Calculated properties

Calculations on orthorhombic GaGeI (Cmcm) with r2SCAN+rVV10 yield a mean atomic volume of 29.9 A^3/atom. With DFT-r2SCAN, we obtain for CeCr2IO8 (Cmmm) a mean atomic volume of 11.9 A^3/atom. With DFT-r2SCAN, we obtain for tetragonal SrPt2Zn9 (I41/amd) a mean atomic volume of 16.2 A^3/atom. With DFT-r2SCAN, we obtain for monoclinic Sr4RhPd (C2/c) a mean atomic volume of 33.2 A^3/atom. Calculations on orthorhombic Np(PO4)F (Pnma) with r2SCAN+U yield a mean atomic volume of 13.7 A^3/atom. Calculations on rhombohedral CsScIn2I6 (R3) with r2SCAN+rVV10 yield a mean atomic volume of 45.4 A^3/atom. Calculations on monoclinic Y6ScIn2 (C2/m) with DFT-r2SCAN yield a mean atomic volume of 29.4 A^3/atom. With r2SCAN+rVV10, we obtain for monoclinic C11H11ClN4O2 (Cc) a mean atomic volume of 9.6 A^3/atom. With r2SCAN+U, we obtain for MnIrO4 (P21/c) a mean atomic volume of 10.0 A^3/atom. With r2SCAN+U+rVV10, we obtain for orthorhombic ordered TiI1.5Cl1.5 (Amm2) a mean atomic volume of 31.8 A^3/atom. With DFT-r2SCAN, we obtain for tetragonal YHfSn (P4/nmm) a mean atomic volume of 25.8 A^3/atom. With r2SCAN+U, we obtain for TlMo(AsO4)2 (P-1) a mean atomic volume of 15.7 A^3/atom.